## tetragonal CuS (P42/mmc), ε_[100] = -1.6%, uniaxial
DFT (PBEsol) results
remark: doubtful
mean transverse strain: 0.347 %